Computed values

AgAl2Cu2Pt3 (No. 47), neutral Al vacancy, 32-atom cell / r2SCAN / mean outward shift of the defect site's first shell of neighbours: -0.020 Å / largest shift of a host atom: 0.143 Å
La2OY2 (No. 123), neutral Y-on-La antisite defect, 30-atom cell / r2SCAN / mean outward shift of the defect site's first shell of neighbours: -0.206 Å / largest shift of a host atom: 0.206 Å